* LiPdH2 (P4/mmm, #123): r2SCAN meta-GGA crystallographic density Dx 5.41 g/cm^3, energy above the lowest-energy combination of other phases 9 meV per atom, atomisation energy per atom 2.97 eV atom⁻¹, Fermi-level density of states 0.11 per eV per atom
* Zn4SBr6 (F-43m, #216): r2SCAN+rVV10 crystallographic density Dx 3.95 g/cm^3, energy above the lowest-energy combination of other phases 26 meV per atom, atomisation energy per atom 2.68 eV atom⁻¹
* TiP2S7 (Fdd2): r2SCAN meta-GGA crystallographic density Dx 1.73 g/cm^3, energy above the lowest-energy combination of other phases -3 meV per atom, atomisation energy per atom 3.85 eV atom⁻¹
* ThCr2Si2-type SmCo2Si2: r2SCAN meta-GGA crystallographic density Dx 7.23 g/cm^3, energy above the lowest-energy combination of other phases -85 meV per atom, Fermi-level density of states 0.47 per eV per atom
* Li3AlF6 (R-3, #148): r2SCAN meta-GGA crystallographic density Dx 2.84 g/cm^3, energy above the lowest-energy combination of other phases 22 meV per atom, atomisation energy per atom 4.81 eV atom⁻¹
* Rb2SiO3 (Cmcm, #63): r2SCAN meta-GGA crystallographic density Dx 3.72 g/cm^3, energy above the lowest-energy combination of other phases 28 meV per atom, atomisation energy per atom 4.92 eV atom⁻¹
* LuAgMgCl6 (P312, #149): r2SCAN+rVV10 crystallographic density Dx 3.93 g/cm^3, energy above the lowest-energy combination of other phases 13 meV per atom, atomisation energy per atom 3.96 eV atom⁻¹
* Li2SiP2 (I-42d, #122): r2SCAN+rVV10 crystallographic density Dx 1.99 g/cm^3, energy above the lowest-energy combination of other phases 24 meV per atom, atomisation energy per atom 3.63 eV atom⁻¹
* CaY2Ag2S5 (Cm, #8): DFT (PBEsol) crystallographic density Dx 4.49 g/cm^3
* α-ZnCl2: r2SCAN+D4 crystallographic density Dx 3.06 g/cm^3, energy above the lowest-energy combination of other phases -694 meV per atom [measured: density = 2.91 g/cm³ (α)]
* Ba2PtBi2 (Imm2, #44): DFT (PBE) crystallographic density Dx 8.28 g/cm^3, energy above the lowest-energy combination of other phases 42 meV per atom, atomisation energy per atom 3.65 eV atom⁻¹, Fermi-level density of states 0.30 per eV per atom
* CdI3 (Pmmn, #59): r2SCAN+D4 crystallographic density Dx 4.73 g/cm^3, energy above the lowest-energy combination of other phases 60 meV per atom, Fermi-level density of states 0.11 per eV per atom
* Ba2SrUO6 (R-3): r2SCAN+rVV10 crystallographic density Dx 6.72 g/cm^3, energy above the lowest-energy combination of other phases 7 meV per atom, atomisation energy per atom 6.34 eV atom⁻¹
* Cs4ZrTe3Se (Pnma): r2SCAN+rVV10 crystallographic density Dx 4.22 g/cm^3, energy above the lowest-energy combination of other phases -10 meV per atom, atomisation energy per atom 3.51 eV atom⁻¹
* ZnSi3As2 (I-4m2): r2SCAN+D4 crystallographic density Dx 3.98 g/cm^3
* Tl2CaO2 (R-3m, #166): r2SCAN meta-GGA crystallographic density Dx 8.14 g/cm^3, energy above the lowest-energy combination of other phases -20 meV per atom
* Ca4F7 (Immm, #71): r2SCAN+rVV10 crystallographic density Dx 3.04 g/cm^3, energy above the lowest-energy combination of other phases 47 meV per atom, atomisation energy per atom 5.42 eV atom⁻¹
* BaMgMo2O8 (P-3m1, #164): r2SCAN meta-GGA crystallographic density Dx 3.96 g/cm^3, energy above the lowest-energy combination of other phases 19 meV per atom, atomisation energy per atom 5.75 eV atom⁻¹
* Li3AlW2O9 (P3c1, #158): r2SCAN meta-GGA crystallographic density Dx 6.43 g/cm^3, energy above the lowest-energy combination of other phases 26 meV per atom, atomisation energy per atom 5.86 eV atom⁻¹
* Sm2VO4(PO4) (Pc, #7): r2SCAN meta-GGA crystallographic density Dx 5.68 g/cm^3, energy above the lowest-energy combination of other phases 31 meV per atom
* Nb5Te4 (I4/m): r2SCAN+rVV10 crystallographic density Dx 8.23 g/cm^3, energy above the lowest-energy combination of other phases 2 meV per atom, atomisation energy per atom 5.34 eV atom⁻¹, Fermi-level density of states 0.55 per eV per atom
* Sn(NH2)2 (Cmc21, #36): r2SCAN+rVV10 crystallographic density Dx 3.41 g/cm^3, energy above the lowest-energy combination of other phases 84 meV per atom, atomisation energy per atom 3.40 eV atom⁻¹
* BaCdTlH (P4/nmm, #129): rev-vdW-DF2 crystallographic density Dx 7.44 g/cm^3, energy above the lowest-energy combination of other phases 41 meV per atom, Fermi-level density of states 0.49 per eV per atom
* Ag3Hg2GaO2 (P-3m1, #164): r2SCAN meta-GGA crystallographic density Dx 10.92 g/cm^3, energy above the lowest-energy combination of other phases 37 meV per atom, atomisation energy per atom 2.93 eV atom⁻¹, Fermi-level density of states 0.18 per eV per atom
* BiCdO2I (Cmcm, #63): r2SCAN+D4 crystallographic density Dx 7.66 g/cm^3
* RaW3P3 (P63/m, #176): r2SCAN meta-GGA crystallographic density Dx 9.17 g/cm^3, energy above the lowest-energy combination of other phases 98 meV per atom, atomisation energy per atom 5.52 eV atom⁻¹, Fermi-level density of states 0.70 per eV per atom
* ScTeCl (Pmmn, #59): vdW-DF3-opt2 crystallographic density Dx 4.09 g/cm^3, energy above the lowest-energy combination of other phases 42 meV per atom
* AuGaO3 (Pmma): r2SCAN+rVV10 crystallographic density Dx 8.05 g/cm^3, energy above the lowest-energy combination of other phases 124 meV per atom, atomisation energy per atom 4.11 eV atom⁻¹
* Nb3Hg (Pm-3n): r2SCAN meta-GGA crystallographic density Dx 10.82 g/cm^3, Fermi-level density of states 1.482 per eV per atom
* Ti2Au2Cd5 (I4/mmm, #139): r2SCAN+rVV10 crystallographic density Dx 10.19 g/cm^3, energy above the lowest-energy combination of other phases 8 meV per atom, atomisation energy per atom 2.88 eV atom⁻¹, Fermi-level density of states 0.30 per eV per atom
* Ti2TcIr (Fm-3m, #225): DFT (PBEsol) crystallographic density Dx 11.12 g/cm^3, Fermi-level density of states 0.25 per eV per atom
* AgBiSeCl2 (Cmcm, #63): r2SCAN+D4 crystallographic density Dx 6.14 g/cm^3, energy above the lowest-energy combination of other phases -3 meV per atom